Computed values

1. beta-gallium(III) oxide, nearest-neighbor Mg_Ga–Fe_Ga pair, charge -1, spin 5/2, on the Ga site with 6 O at a mean 2.00 Å and the Ga site with 6 O at a mean 2.00 Å, about C1 symmetry, nucleus: O with 2 Ga at 1.83 to 1.93 Å and 1 Fe at 1.99 Å, 1.99 Å from the atom with the most spin: DD-PBE0 on HSE06 geometries isotropic ¹⁷O hyperfine coupling a -13.0 MHz, axial ¹⁷O hyperfine coupling b (A∥ = a + 2b) -2.49 MHz, quadrupole coupling eQVzz/h of ¹⁷O 4.39 MHz, net spin on the atom (in its Voronoi cell) 0.115 electrons
2. bixbyite indium(III) oxide (space group Ia-3), Os_In center, charge +1, spin 1, on the In site with 6 O at a mean 2.18 Å, about Ci symmetry, nucleus: In with 6 O at 2.12 to 2.29 Å, 3.36 Å from the atom with the most spin, mean of 2 alike: DD-PBE0 on HSE06 geometries quadrupole coupling eQVzz/h of ¹¹⁵In 163 MHz, net spin on the atom (in its Voronoi cell) 0.012 electrons
3. gaseous SiFI3, name: fluorotriiodosilane: binary-encounter-Bethe (BEB) theory on G0W0 levels//ωB97X-D3(BJ) (remark: not checked against measurements) electron energy at the peak of the ionization cross section 58 eV
4. TiTaN2 (space group I4_1/amd), one F atom captured by the Ta monovacancy, F coordinated by 6 N + 2 Ta + 1 Ti, one Ti relocated to an Ta site: r2SCAN meta-GGA (remark: the real crystal is probably full of vacancies, unlike this ideal one; rough, from a coarse k-mesh) relaxation volume 1.7 Å³
5. bare Mo(110), band of the C-H stretch of CH bonded to two C and Mo (2 modes per cell) at the reacting site after the step C5H5* → C5H4* + H* (earlier: Cp is adsorbed alone), 1.1 nm² cell: r2SCAN+rVV10 (remark: such values missed their lab check in r2SCAN+rVV10; the product may have lower forms) harmonic wavenumber (intensity-weighted mean) 3190 cm-1, anharmonic wavenumber (Morse estimate) 3062 cm-1, harmonic wavenumber with D in place of H 2362 cm-1
6. diamond cubic Si (space group Fd-3m), Ge on Si's site next to S on Si's site, net spin 0 μB at charge +2 and 1 μB at charge +1: HISS (remark: the carrier changes its orbital on the way; such barriers missed their lab check, and real ones can be far lower) Marcus capture barrier (electron capture at charge +2) 0.37 eV, classical capture barrier from the configuration-coordinate curves (hole capture at charge +1) 0.68 eV, Marcus capture barrier (hole capture at charge +1) 0.27 eV
7. Si vacancy with added H near the interface of SiO2 on Si0.75Ge0.25(001) strained to Si, at a depth of 3.5 Å in the Si0.75Ge0.25 from interface 1: HISS (remark: one site in one model; a nearby site is lower; the defect moves or rebonds away from this site; the same calculation in HSE06 missed its lab check) transition level above valence band of Si0.75Ge0.25 (0/-1) 0.64 eV
8. bare rutile GeO2(110), ordered monolayer of the carboxylic acid C11H5F17O2 (R-COOH → RCOO* + H*, R = 1H,1H,2H,2H-perfluorodecyl, H* on a surface anion), 2.8 molecules per nm², 1 per cell: rev-vdW-DF2 (remark: this kind of calculation missed its lab check; sensitive to the slab's thickness; such tilts were far too large) tilt of the tails from the surface normal 48 degrees
9. low-density amorphous InGaZnO4 (4.75 g/cm³), O atom (bonded to 1 Ga and 2 Zn; 2.82 Å from the defect) at an O vacancy holding one H (charge -1; as H on metal; the missing O was bonded to 3 In; nearest metals In at 1.7 Å, In at 1.7 Å, In at 2.2 Å, Zn at 3.1 Å and Zn at 3.3 Å): r2SCAN meta-GGA (remark: not checked against measurements; a learned potential made the glass; it may ionize in a larger cell; metals trap two of the electrons, and in HSE06 such forms are almost never as stable as charge +1; without the cell's charged background, about 0.2 eV higher per unit of positive charge; with the core hole its sign may differ) initial-state O 1s binding-energy shift (relative to its element's mean in the defect-free film) -0.14 eV, initial-state O 1s binding-energy shift (relative to the same atom without the defect) 0.25 eV
10. In-Ga-Zn oxide (amorphous, 3:1:1 metal atomic ratio), O atom (neighbours Zn at 2.12 Å (which has 4 O), In at 2.12 Å (4 O), In at 2.14 Å (4 O), In at 2.18 Å (6 O); 1.92 Å from the defect) at an O vacancy holding one H (charge +1; as H on metal; the missing O was bonded to 3 In and 1 Zn; nearest metals In at 2.1 Å, In at 2.2 Å, Zn at 2.2 Å, In at 2.4 Å and Ga at 2.9 Å): HSE06 ΔSCF on r2SCAN geometries (remark: not checked against measurements; a learned potential made the glass; without the cell's charged background, about 0.2 eV higher per unit of positive charge) core-level O 1s binding-energy shift (relative to its element's mean in the defect-free film) -0.04 eV
11. acac loss from adsorbed Rh(acac)(CO)2, giving Rh(CO)2* and acac*, over Rh(111) at a precoverage of 3.8 CO per nm², 1.57 nm² cell, acac: acetylacetonate: harmonic transition-state theory on RPBE//rev-vdW-DF2 (remark: may be too fast, as any rise to the separated fragments isn't counted) log10 of the forward rate constant in s⁻¹ (200 °C) 1.1, log10 of the forward rate constant in s⁻¹ (300 °C) 3.1, log10 of the forward rate constant in s⁻¹ (400 °C) 4.6, log10 of the reaction probability per collision from the gas (300 °C, if the layer doesn't block it) -11.5
12. surface reaction SiH2Cl2_ad → SiHCl2_ad + H_ad on Si-terminated WSi2(112) (tetragonal phase) in the presence of 18.5 coadsorbed W per nm², surface cell area 1.24 nm²: r2SCAN+rVV10//rev-vdW-DF2 (remark: the same calculation in rev-vdW-DF2 missed its lab check on clean surfaces' barriers; the layer is metastable; only an estimate, as no saddle converged; a reactant or product has no intact minimum; further bonds break past the saddle) energy of the transition state relative to the gas-phase reactant -4.27 eV
13. SiH3SiH2SiH2 on tetragonal MoSi2(112), Si-terminated, precovered with C6H6 (1.8 nm⁻²), surface cell area 1.65 nm²: rev-vdW-DF2 (remark: an adsorbed state may be short-lived) shortest bond from adsorbate Si to surface Si 2.37 Å, longest Si-H bond length within the adsorbate 1.51 Å, longest Si-Si bond length within the adsorbate 2.36 Å
14. single zinc atom on the (100) face of gold: r2SCAN+rVV10 (remark: this method missed its lab check on metal adatoms) adsorption energy from the free atom (negative if bound) -2.066 eV
15. rhodium silicide (space group Pnma), one S atom captured by the Rh monovacancy, S neighboring 4 Si and 1 Rh, vacancy creation included, reference states: S2(g) for added S, elemental rhodium for removed Rh: r2SCAN meta-GGA (remark: not checked against measurements) solution energy (without zero-point energy) 2.62 eV, solution energy (with zero-point energy) 2.65 eV
16. amorphous In-Ga-Zn oxide (In:Ga:Zn = 1:2:1), O atom (bonded to 2 Ga and 1 Zn; 2.81 Å from the defect) at interstitial H (charge -1; as H on metal; nearest metals Zn at 1.6 Å, Ga at 1.9 Å, Ga at 3.0 Å, Ga at 3.1 Å and Ga at 3.2 Å): r2SCAN meta-GGA (remark: not checked against measurements; a learned potential made the glass; usually not the lowest form at this charge; without the cell's charged background, about 0.2 eV higher per unit of positive charge; with the core hole its sign may differ) initial-state O 1s binding-energy shift (relative to its element's mean in the defect-free film) 0.01 eV, initial-state O 1s binding-energy shift (relative to the same atom without the defect) -0.09 eV
17. TiI adsorbed on Al-terminated γ-TiAl(110) precovered with 17.5 Al per nm², surface cell area 1.37 nm²: r2SCAN+rVV10//rev-vdW-DF2 (remark: the same calculation in rev-vdW-DF2 missed its lab check on clean surfaces; the slab's lower magnetic state isn't used) formation energy (against Ti(s), HI(g) and H2(g)) -1.81 eV
18. Ni_3 on hydroxylated m-HfO2(-111) (2.3 terminal and 2.3 bridging OH groups per nm²), most stable 3D or vertical isomer: r2SCAN+rVV10 shortest Ni-Ni distance within the cluster 2.17 Å, shortest distance to a surface O atom 1.87 Å, net Bader charge on the cluster 0.16 e, net Hirshfeld spin moment on the cluster 2.1 μB, adhesion energy against the free cluster frozen in this shape (positive if bound) 4.05 eV
19. the aqueous conversion of [Cr(C2H5O7P2)(OH)(H2O)3]⁻ (octahedral, quartet, ligand bound by 2 phosphoryl O, protonated at alcohol O and phosphoryl O) to [Cr(C2H4O7P2)(H2O)3]⁻ (octahedral, quartet, ligand bound by 1 alcohol O and 2 phosphoryl O, protonated at phosphoryl O), balanced by liquid water; ligand, in any protonation state: 1-hydroxyethane-1,1-diphosphonate: LC-ωPBE-D3(BJ)/SMD//B3LYP-D4 with no outer waters (remark: not checked against measurements) standard Gibbs energy change at 25 °C 8.1 kJ/mol
20. clean GaAs (111)A substrate with the (2×2) surface structure, neutral Sn atom on Ga's site, 1.66 nm² surface cell: r2SCAN+rVV10 mean length of the Sn atom's bonds to the host (in the top atomic layer) 2.74 Å, mean length of the Sn atom's bonds to the host (in the third atomic layer) 2.66 Å, mean length of the Sn atom's bonds to the host (in the fifth atomic layer) 2.60 Å
21. tungsten carbide (space group P-6m2), Be_i center: r2SCAN meta-GGA Bader charge of Be 1.44 e, magnetic moment of Be 0 μB, relaxation volume 5.5 Å³, shortest Be-C distance 1.72 Å
22. gas-phase SiH2(OCH3)2 + AlH3 ligand-exchange product complex before dissociation into SiH3OCH3 and AlH2(CH3O), 2S+1 = 1: ωB97M-V//ωB97X-D3(BJ) (remark: not checked against measurements) enthalpy at 298 K relative to the separated reactants -126.6 kJ/mol
23. reaction Hf(MeCp)2N* + H* → Hf(MeCp)N* + MeCpH* on Hf/N-terminated HfN(100), MeCpH: 1-methylcyclopentadiene: harmonic transition-state theory on optB88-vdW//rev-vdW-DF2 (remark: the same calculation in rev-vdW-DF2 missed its lab check on barriers; the saddle is only one stage's, and another may be higher; the barrier may be far too high, as the path may not begin at the reactant's lowest pose; DFT didn't follow the whole path) log10 of the backward rate constant in s⁻¹ (300 °C, per site at unit coverages) 3.5
24. CH2CHCH2(ads) → CH2CCH2(ads) + H(ads) on NiSi2(111) (Si termination, Si precoverage 2.6 nm⁻²), surface cell area 1.15 nm²: r2SCAN+rVV10//rev-vdW-DF2 (remark: the same calculation in rev-vdW-DF2 missed its lab check on clean surfaces' barriers; the surface itself rearranges) activation barrier from the adsorbed reactant 1.52 eV, reverse activation barrier from the separately adsorbed products 1.68 eV, energy of the transition state less that on the clean surface, both relative to the gas 0.30 eV
25. splitting of surface-bound CH3CH2OH into surface-bound CH3CH2O and one hydrogen adatom on ruthenium (0001) precovered with methylcyclopentadienyl at an areal density of 1.9 nm⁻², surface cell area 1.59 nm²: optB88-vdW//rev-vdW-DF2 (remark: the same calculation in rev-vdW-DF2 missed its lab check on clean surfaces' barriers; any barrier to entering the layer is left out) energy of the transition state relative to the gas-phase reactant -0.25 eV
26. reaction Sc(Me-amd)Cp2* → Sc(Me-amd)(Cp)* + (Cp)* on Al/Sc-terminated Al3Sc(111) precovered with 2.5 CH3CH(CH2)CH3 per nm², 2.03 nm² cell, Me-amd: N,N'-dimethylacetamidinate: r2SCAN+rVV10//rev-vdW-DF2 (remark: the same calculation in rev-vdW-DF2 missed its lab check on clean surfaces' barriers; the barrier may be far too high, as the path may not begin at the reactant's lowest pose; the barrier may be far too high, as the top wasn't joined to the reactant; any barrier to entering the layer is left out; no saddle, as the path falls straight to the products) energy of the proposed path's top relative to the gas-phase reactant 0.04 eV
27. SiF4 on Si-terminated Mo5Si3(110): rev-vdW-DF2 F-Si bond length within the adsorbate 1.57 Å
28. an O vacancy with added 2 H near the interface of SiO2 on Si0.5Ge0.5(001) strained to Si, 0.3 Å into the Si0.5Ge0.5 from interface 1: r2SCAN meta-GGA (remark: one site in one model; not checked against measurements) binding energy (positive if bound) relative to 2 free H atoms (charge 0 before and after) 5.14 eV, binding energy (positive if bound) relative to 2 free H atoms (Fermi level at the VBM of Si0.5Ge0.5) 5.14 eV, binding energy (positive if bound) relative to 2 free H atoms (Fermi level at mid-gap of Si0.5Ge0.5) 5.14 eV, binding energy (positive if bound) relative to 2 free H atoms (Fermi level at the CBM of Si0.5Ge0.5) 5.14 eV
29. gas-phase dissociation Sn(allyl)Cl3⁺ → SnCl3 + allyl⁺: ωB97M-V//ωB97X-D3(BJ) (remark: not checked against measurements) dissociation energy at 0 K 1.21 eV
30. a-GaZnO (Ga:Zn = 5:1), O atom (bonded to 3 Ga; 3.75 Å from the defect) at an O vacancy holding two H (charge 0; as two H on metals; the missing O was bonded to 3 Ga; nearest metals Ga at 1.7 Å, Ga at 1.9 Å, Ga at 2.0 Å, Ga at 3.2 Å and Zn at 3.2 Å): r2SCAN meta-GGA (remark: such values missed their lab check; a learned potential made the glass; includes a lasting rearrangement of the glass) quadrupole coupling C_Q of ¹⁷O 5.00 MHz, field-gradient asymmetry η 0.17
31. a-SiBCN containing 8 at.% H (Si28B24N54C8H10 cell), reaction Si-N + CH3OH → Si-OCH3 + H-N of one molecule with one Si-N bond, mean of representative bonds, n = 3: r2SCAN+rVV10 (remark: barely checked against measurements; the glass is a bond-switching model; this glass's gap and easiest reactions may be those of defects; probably about 0.2 eV too low, to judge by coupled cluster on molecules; many such bonds gave no path; at some sites the attacked bond doesn't fully break) transition-state energy (relative to the free gas and the empty glass) 2.67 eV, activation barrier (from the molecule's lowest state beside the bond) 2.79 eV
32. α-quartz SiO2 (space group P3221), Ga on Si's site next to interstitial Li, charge 0, atom: O with 1 Si at 1.60 Å, 1 Ga at 1.86 Å and 1 Li at 1.91 Å, 1.9 Å from the defect: r2SCAN ΔSCF (remark: such values missed their lab check) core-level O 1s binding-energy shift (relative to the perfect crystal) -0.86 eV, initial-state part of the O 1s shift (relative to the perfect crystal) -0.48 eV, final-state (screening) part of the O 1s shift (relative to the perfect crystal) -0.38 eV